Computed values

TaAl3 (space group I4/mmm), D022 structure, in tension along [111], other stresses relaxed
functional: DFT (r2SCAN)
remark: past the first instability in r2SCAN
ΔV/V0 at 30% tensile strain: 18.2 %

the reaction Hf(cyclo[CCHCHCHCH])CpCl* → Hf(cyclo[CCHCHCHCH])Cl* + (Cp)* on Hf/N-terminated HfN(100)
functional: optB88-vdW//rev-vdW-DF2
remark: the same calculation in rev-vdW-DF2 missed its lab check
activation energy from the adsorbed reactant: 1.09 eV

HCl* → Cl* + H* on mixed Al/Ir-terminated IrAl(110), Cl-precovered at 7.8 per nm², 1.02 nm² of surface per periodic cell
functional: harmonic transition-state theory on RPBE//rev-vdW-DF2
remark: the barrier may be too high, as the path starts above the reactants' lowest state; the layer rearranges into a higher form than its reference, and a lower one may exist
log10 of the forward rate constant in s⁻¹ at 200 °C: -2.3
log10 of the forward rate constant in s⁻¹ at 300 °C: 0.0
log10 of the forward rate constant in s⁻¹ at 400 °C: 1.7
base-10 logarithm of the reaction probability per incident gas molecule at 300 °C, if not blocked by the layer: -14.5

O vacancy near the interface of amorphous SiO2 on single-layer MoS2, z = 6.1 Å into a-SiO2 (z = 0 at interface 1), bonding neighbors: 2 Si
functional: HSE06+D3(BJ)
remark: one site in one model
net spin magnetic moment in charge state +2: 0.00 μB
shortest distance between Si atoms on opposite sides of the vacancy, charge state +2: 4.49 angstrom

zinc-blende GaP (space group F-43m), F on P's site, in the growth that favours it most, with chemical potentials relative to the elements of -3.88 eV for F and -1.05 eV for P
functional: r2SCAN with HSE06 band edges
remark: an unsure finite-size correction; not checked against measurements
charge-state -3 formation energy (EF at the VB maximum): 8.65 eV
charge-state -4 formation energy (EF at the VB maximum): 11.32 eV

clean (001)-oriented C54 TiSi2 surface, Ge atom (bonded to 2 Si of the surface) of reacted GeCl4 (split into Ge (on Si) and 4 × Cl (on Ti)), θ = 0.64 nm⁻²
functional: r2SCAN ΔSCF on r2SCAN+rVV10 geometries
remark: not checked against measurements; the thin slab distorts; the surface is metastable, as it has a lower form; a 3p hole stands in for the 3d one; other products may be lower
XPS chemical shift of Ge 3d5/2 vs. Ge bonded to 4 Cl in GeCl4(g) (adsorbate-free surface work function added): -6.68 eV
germanium 3d5/2 chemical shift (initial-state part, relative to germanium bonded to 4 Cl in GeCl4 vapour, after adding the work function of the surface without adsorbates): -3.68 eV
final-state (FS) term of the Ge 3d5/2 CLS (ref. Ge bound to 4 Cl in GeCl4 gas, adsorbate-free surface WF added): -3.00 eV

single interstitial Ti atom in a-Zr41Si11N48, initial guess: largest voids, structure relaxed, mean across sites
functional: PBEsol on r2SCAN geometries
remark: the same calculation in r2SCAN missed its lab check; a learned potential made the glass; the electronic state varies in some hops; an estimate, as the glass settled further at some sites; single hops understate the barrier to diffusion
E_sol at the TS of the minimum-barrier hop (vs. bulk Ti): 0.22 eV

Si(100)-(2×1), with one NH2 and one H on each dimer, and every NH2 on the same side of the row, band of the Si-H stretch of SiH bonded to three Si (one mode per cell) at the reacting site before the step N-H* + Hf(NEtMe)4 → N-Hf(NEtMe)3* + HNEtMe, 1.2 nm² cell
functional: r2SCAN+rVV10
remark: not checked against measurements
out-of-plane IR intensity per cell: 22 km/mol

amorphous GaZnO_x (Ga/Zn = 1/1), Zn atom (bonded to 4 O; 3.61 Å from the defect) at an O vacancy (charge +2; the missing O was bonded to 1 Ga and 2 Zn; nearest metals Zn at 1.9 Å, Ga at 2.4 Å, Zn at 2.4 Å, Ga at 2.7 Å and Zn at 2.8 Å)
functional: LAK on r2SCAN geometries
remark: such values missed their lab check; a learned potential made the glass
zinc-67 quadrupolar coupling C_Q: 15.9 MHz

Zn(C2H5)2 adsorbed on the Rh(111) surface precovered with 15.9 × 10^14 Zn atoms/cm², 1.01 nm² of surface per periodic cell
functional: RPBE//rev-vdW-DF2
remark: the same calculation in rev-vdW-DF2 missed its lab check on clean surfaces
surface binding energy of the adsorbate, Eb (negative if bound): 0.48 eV

W(110), with half a layer of O in threefold hollows (2×1), C atom (in C2H5S; bonded to 3 H and C) of reacted EtSH (split into C2H5S (on W) and H (on W)), coverage 0.88 per nm²
functional: r2SCAN ΔSCF on r2SCAN+rVV10 geometries
remark: not checked against measurements; other products may be lower
core-level C 1s binding-energy shift (relative to C bonded to 3 H and C in gaseous EtSH, after adding the adsorbate-free surface's work function): -0.95 eV
initial-state part of the C 1s shift (relative to C bonded to 3 H and C in gaseous EtSH, after adding the adsorbate-free surface's work function): 0.98 eV
final-state (screening) part of the C 1s shift (relative to C bonded to 3 H and C in gaseous EtSH, after adding the adsorbate-free surface's work function): -1.93 eV

normal Hf-O bond at the orthorhombic Hf0.5Zr0.5O2(100)/amorphous Al2O3 interface, 0.0 Å into the amorphous Al2O3 from interface 1, total charge 0, reaction: among the atoms of Hf-O + H2, a step that breaks Hf-O and H-H and forms Zr-H, Al-H and O-H
functional: hybrid DFT (HSE06)
remark: one path at one site in one model; not checked against measurements
reaction energy ΔEr (EFS − EIS): 0.54 eV

niobium phosphide (space group No. 109), freestanding (100) thin film (t = 0.67 nm), slab of 4 atomic layers, ordered O adlayer (2.6 atoms/nm²) on the top surface
functional: DFT (r2SCAN)
remark: magnetic here, unlike the bulk, perhaps spuriously; functionals differ widely on its moments
Fermi-level DOS normalized per conductor atom: 0.417 states/(eV atom)

ScAl7N8 (space group Cm), Bi on Al's site, an ordered alloy, on the 2a site with 4 N neighbours at a mean 1.91 Å
functional: DFT (r2SCAN)
local magnetic moment on the Bi atom in charge state -1, within its PAW sphere: 0.27 μB

the aqueous cleavage of the Si-O bond of SiH(SiH3)2-OH (a cluster model of silicon) by water (helped by H3PO4), 3 further explicit waters, etchant at 1 mol/L, associative path
functional: ωB97M-V/C-PCM//B3LYP-D4
remark: this method missed its lab check; in ωB97M-V/SMD it lies below a neighboring minimum, so is no barrier from that side
relative Gibbs energy of TS2 (Si-O cleavage and H transfer, 25 °C, separated reactants = 0): 58.3 kJ/mol

aluminum nitride (space group No. 186), interstitial magnesium at an a-type threading edge dislocation (TED), Burgers vector 1/3⟨11-20⟩, line along [0001], glide plane (1-100), core structure: 4 ring, one defect per 10.0 Å of line
functional: HSE06 on r2SCAN geometries
remark: not checked against measurements
ε(0/-1) − E_VBM in the bulk: 5.36 eV
ε(-1/-2) − E_VBM in the bulk: 5.46 eV